First-principles data

Calculations on a neutral V_Ge center (3-fold site) in SnSi4C3Ge2 [#156] (30-atom supercell, elemental reference states) with r2SCAN yield a formation energy E_f of -0.3 eV.

With PET-OMat-S+D3(BJ) (machine-learned potential), we obtain for a neutral V_I center (site 4 of 6) in Pb2ClI3 [#156] (36-atom supercell, elemental reference states) a formation energy E_f of 2.5 eV.

Calculations on a neutral V_Al center (site 2 of 2) in Al4TaNb3O16 [#71] (24-atom supercell, elemental reference states) with r2SCAN yield a formation energy E_f of 13.1 eV.

Calculations on a neutral H_i center in TaNb2C3 [#10] (24-atom supercell, elemental reference states) with PBE (remark: doubtful: it includes the strain energy of another functional's geometry) yield a formation energy E_f of 1.8 eV.

Calculations on a neutral Cd_Zn center (site 1 of 3) in CdZn3S4 [#156] (32-atom supercell, elemental reference states) with MACE-MPA-0 (machine-learned potential) yield a formation energy E_f of 0.4 eV.

With PBEsol, we obtain for a neutral O_i center in InGa2As3 [#6] (24-atom supercell, elemental reference states) a formation energy E_f of -1.1 eV.

Calculations on a neutral V_O center (site 5 of 6) in alpha-Bi2SeO5 [#39] (32-atom supercell, elemental reference states) with r2SCAN+D3(BJ) yield a formation energy E_f of 2.6 eV.

Calculations on a neutral V_Ga center in CuPt-ordered InGaSb2 (28-atom supercell, elemental reference states) with PBEsol (remark: doubtful: it includes the strain energy of another functional's geometry) yield a formation energy E_f of 2.2 eV.

Calculations on a neutral Lu interstitial in fluorite-type LuH2 [Fm-3m] (24-atom cell, Lu-rich) with PBEsol yield a formation energy E_f of 6.5 eV.

With PBE, we obtain for a neutral Ge_Si center (4-fold site) in Si5C4Ge [#82] (40-atom supercell, elemental reference states) a formation energy E_f of 1.1 eV.

With LDA, we obtain for a neutral V_Se center in chalcopyrite CuAlSe2 (32-atom supercell, elemental reference states) (remark: doubtful: it includes the strain energy of another functional's geometry) a formation energy E_f of 3.5 eV.

With SevenNet-l3i5 (machine-learned potential), we obtain for a neutral V_Ga center in GaAs (As-rich limit, 32-atom supercell) a formation energy E_f of 1.4 eV.

With PBEsol, we obtain for a neutral Ga_In center in InGaZnO4 [#160] (28-atom supercell, elemental reference states) a formation energy E_f of -0.3 eV.

With PBE, we obtain for a neutral V_Ta center in TiTa2Ge2Si4 [#5] (27-atom supercell, elemental reference states) a formation energy E_f of 3.3 eV.

Calculations on a neutral Te_i center in Mg3CdTe4 [#215] (32-atom supercell, elemental reference states) with PW91 (remark: doubtful: it includes the strain energy of another functional's geometry) yield a formation energy E_f of 1.4 eV.

With PET-OMat-S (machine-learned potential), we obtain for a neutral V_Te center (next to 3 Mg and 1 Zn) in Mg2CdZnTe4 [#8] (32-atom supercell, elemental reference states) a formation energy E_f of 3.3 eV.

Calculations on a neutral V_O center (site 2 of 2) in HfZrGe2O8 [#82] (24-atom supercell, elemental reference states) with PBEsol yield a formation energy E_f of 4.0 eV.

With PBE+D3(BJ), we obtain for a neutral Ge_Si center in GeSiO4 [#14] (36-atom supercell, elemental reference states) (remark: doubtful: it includes the strain energy of another functional's geometry) a formation energy E_f of 3.3 eV.

Calculations on a neutral In vacancy (site 2 of 4) in In4GaAs5 [Cm] (30-atom cell, from the pure elements) with PBE (remark: doubtful: it includes the strain energy of another functional's geometry) yield a formation energy E_f of 2.4 eV.

With MACE-MPA-0+D3(BJ) (machine-learned potential), we obtain for a neutral V_Ge center (6-fold site) in Sn3Ge3N8 [#166] (28-atom supercell, elemental reference states) a formation energy E_f of 5.5 eV.

With r2SCAN, we obtain for a neutral V_Ru center (site 2 of 2) in OsRu3B8 [#38] (36-atom supercell, elemental reference states) (remark: doubtful: it includes the strain energy of another functional's geometry) a formation energy E_f of 3.5 eV.

Calculations on a neutral Sb vacancy in Tl3SbS3 [R3m] (28-atom cell, from the pure elements) with PBEsol yield a formation energy E_f of 2.9 eV.

With r2SCAN+D3(BJ), we obtain for a neutral V_Te center (6-fold site) in a sheet of Sb4S3SeTe2 (20-atom supercell, elemental reference states) (remark: doubtful: it includes the strain energy of another functional's geometry) a formation energy E_f of 1.4 eV.

With PBE, we obtain for a neutral Te_Mo center in 2H-MoTe2 [#194] (Te-rich limit, 24-atom supercell) (remark: doubtful: it includes the strain energy of another functional's geometry) a formation energy E_f of 2.7 eV.

With PBE, we obtain for a neutral In_Al center (6-fold site) in Sc2InAl2N5 [#8] (30-atom supercell, elemental reference states) a formation energy E_f of 3.2 eV.

Calculations on a neutral Al vacancy in TiNbAlC [P-3m1] (32-atom cell, from the pure elements) with PBE yield a formation energy E_f of 3.1 eV.

With r2SCAN, we obtain for a neutral Ge_i center in Ca3Al2Ge2 [#71] (35-atom supercell, elemental reference states) a formation energy E_f of 1.1 eV.

Calculations on a neutral V_O center (site 2 of 2) in ordoñezite (ZnSb2O6) (36-atom supercell, elemental reference states) with PBEsol yield a formation energy E_f of 3.5 eV.

Calculations on a neutral V_Sr center in Li4Sr [#194] (Li-rich limit, 30-atom supercell) with PBE yield a formation energy E_f of 1.4 eV.

With optB88-vdW, we obtain for a neutral Se_W center in WMoSe2Te2 [#187] (24-atom supercell, elemental reference states) (remark: doubtful: it includes the strain energy of another functional's geometry) a formation energy E_f of 3.7 eV.

With PBE+D3(BJ), we obtain for a neutral V_N center (next to 1 Ga and 3 In) in In3AlGa2N6 [#157] (36-atom supercell, elemental reference states) (remark: doubtful: it includes the strain energy of another functional's geometry) a formation energy E_f of 1.2 eV.

Calculations on a neutral O interstitial in SnSiO4 [C2221] (24-atom cell, from the pure elements) with SevenNet-l3i5+D3(BJ) (machine-learned potential) yield a formation energy E_f of 1.4 eV.